We ran PBEsol on the potassium yttrium titanium oxide KYTi2O6 (Amm2) and found that its CBM effective mass is 1.19 mₑ.

We ran PBEsol on a two-dimensional crystal of Zr3Cl4F2 (in-plane uniaxial ε = +1.5%, ⊥ shortest lattice translation, other dimensions kept constant) (remark: doubtful) and found that its CBM effective mass is 1.14 mₑ.

When thallium lead iodide (TlPbI3) (Pm-3m) is calculated with PBE, the CBM effective mass is 0.17 mₑ.

We ran WC on the yttrium scandium indium nitride YSc2In2N5 (R3m) ((0001) biaxial strain, ε = +3%) and found that its CBM effective mass is 0.59 mₑ.

We ran LDA+U on R-phase bismuth ferrite (at 5 GPa) and found that its CBM effective mass is 1.96 mₑ.

We ran PBEsol on the lanthanum tantalum niobium oxide La2TaNbO8 (P2) (in the Lu2TaNbO8 lattice) and found that its CBM effective mass is 1.77 mₑ.

We ran rSCAN on cubic perovskite strontium hafnate (at 8 GPa) and found that its CBM effective mass is 0.47 mₑ.

We ran r2SCAN on IGZO (InGaZnO4) (R3m) ((0001) biaxial strain, ε = +1.5%) and found that its CBM effective mass is 0.21 mₑ. Experiment gives unstrained InGaZnO4 (amorphous) an electron mass of 0.34 m_e.

When the indium aluminum oxide InAlO3 (R3m) ((11-20) biaxial strain, ε = -3%) is calculated with PBEsol, the CBM effective mass is 0.27 mₑ.

When the zinc titanium chloride ZnTiCl6 (R-3) is calculated with PBEsol, the CBM effective mass is 1.56 mₑ.

When Sn4Se5S3 (Cm) (under biaxial strain of +2% in the (010) plane, other dimensions fixed) is calculated with r2SCAN, the CBM effective mass is 0.35 mₑ.

When In2NCl (R3m) is calculated with PBE+D3(BJ), the CBM effective mass is 0.36 mₑ.

When a sheet of SnBiSbTe4 (+1% uniaxial strain in its plane, at right angles to a shortest lattice vector) is calculated with LAK, the CBM effective mass is 0.13 mₑ.

We ran PBEsol on LaYGa2O6 (P4/mmm) (at 6 GPa) and found that its CBM effective mass is 0.51 mₑ.

We ran r2SCAN on layered perovskite strontium orthotitanate (remark: doubtful) and found that its CBM effective mass is 0.65 mₑ.

We ran PBEsol on InVCGe (R3m) and found that its CBM effective mass is 0.85 mₑ.

When TiSn2PtSe8 (C2/m) is calculated with rSCAN (remark: doubtful: the gap is so narrow that the bands may be inverted), the CBM effective mass is 0.30 mₑ.

We ran PBE on Ga5AlAs6 (P3m1) (-1.6% uniaxial strain along [1-100]) and found that its CBM effective mass is 0.03 mₑ.

We ran LDA on InB7N8 (Imm2) (remark: doubtful) and found that its CBM effective mass is 0.83 mₑ.

We ran PBEsol on the magnesium tin titanium oxide Mg2SnTiO6 (Pmm2) and found that its CBM effective mass is 0.46 mₑ.

We ran mBJ on GeSi4 (R3m) ((10-10) biaxial strain, ε = -1%) (remark: doubtful: the run may have ended in a false, metastable or unconverged electronic or spin state) and found that its CBM effective mass is 0.31 mₑ.

We ran PBEsol on Pb2SnTiO6 (Fm-3m) and found that its CBM effective mass is 0.28 mₑ.

When In4GaP4As (Imm2) is calculated with LDA, the CBM effective mass is 0.03 mₑ.

We ran PBEsol on InB2N2Sb (Cm) (remark: doubtful: the gap is so narrow that the bands may be inverted) and found that its CBM effective mass is 0.17 mₑ.

We ran LDA on the yttrium gallium aluminum nitride YGa2AlN4 (Cm) and found that its CBM effective mass is 0.20 mₑ.

We ran LDA on the sodium rubidium hydride NaRb3H4 (Pmmm) (uniaxial strain ε = -1% along [010]) and found that its CBM effective mass is 0.44 mₑ.

When BVO4 (I-4) (uniaxial strain ε = +1.6% along [110]) is calculated with r2SCAN, the CBM effective mass is 2.60 mₑ.

When SiO2 (P6222) (+3% biaxial strain in the (0001) plane) is calculated with optB88-vdW, the CBM effective mass is 0.52 mₑ. Experiment gives SiO2 (amorphous) an electron mass of 0.5 m_e (film, tunnelling effective mass, thermally grown thin oxide, Fowler-Nordheim tunnelling).

We ran optB86b-vdW on a two-dimensional crystal of tin monosulfide (SnS) and found that its CBM effective mass is 0.87 mₑ.

We ran PBEsol on the strontium scandium hafnium oxide SrSc2HfO6 (Imm2) and found that its CBM effective mass is 1.32 mₑ.

We ran PBEsol on the magnesium zinc scandium oxide MgZnSc4O8 (F-43m) and found that its CBM effective mass is 0.55 mₑ.

When theta-Al2O3 (C2/m) (-1.6% biaxial strain in the (001) plane) is calculated with LDA, the CBM effective mass is 0.39 mₑ.